Simulation summary

| Compound | Theory | Remark | Result |
|---|---|---|---|
| gas-phase dissociative ionization e⁻ + SnMe(OH)3 → SnMe(OH)2 + OH⁺ + 2 e⁻ | r2SCAN-D4//ωB97X-D3(BJ) | not checked against measurements | thermochemical threshold E_th(0 K) 16.73 eV |
| loss of one O atom from adsorbed CF₂O to the Cu(111) surface, leaving CF₂* and O* | rev-vdW-DF2 | not checked against measurements | surface reaction energy ΔE, each adsorbate in its own cell 1.28 eV |